Simulation summary

SnO₂ (P42/mnm) at a substitutional Bi doping level of 5.7×10²⁰/cm³ (2.08% of Sn positions), periodic dopants in the neutral charge state, lattice vectors of the r2SCAN-relaxed undoped host, spin-orbit effects omitted | TASK on r2SCAN geometries (remark: not checked against measurements) | calculated mean energy of the minority-spin Bi s level in the gap (above the valence band edge) 2.16 eV | calculated bottom of the minority-spin Bi s level in the gap (above the valence band edge) 1.97 eV | calculated top of the minority-spin Bi s level in the gap (above the valence band edge) 2.20 eV | filling of the minority-spin Bi s level in the gap 0.0 % | share on Bi of the minority-spin Bi s level in the gap 31 %